DFT results

lanthanum palladium copper germanide (La<sub>2</sub>PdCuGe<sub>2</sub>) in P-6m2, silicon replacing germanium (Si<sub>Ge</sub>) (next to 3 Pd), 5.56% Si by r²SCAN (remark: doubtful) => density of states within about 0.4 eV of the Fermi energy 0.551 states/eV per atom
Ni2BiSbAs2 in P21 by GGA-PBEsol => density of states within about 0.4 eV of the Fermi energy 0.437 states/eV per atom
tin silicide (SnSi<sub>7</sub>) in P2<sub>1</sub>/m, neutral silicon vacancy defect (Vac<sub>Si</sub>) (site 6 of 7), 32-atom cell by GGA-PBEsol => density of states within about 0.4 eV of the Fermi energy 0.171 states/eV per atom
tungsten monoboride in C2/c, bromine replacing boron (Br<sub>B</sub>), 1 in 14 by HISS => density of states within about 0.4 eV of the Fermi energy 0.259 states/eV per atom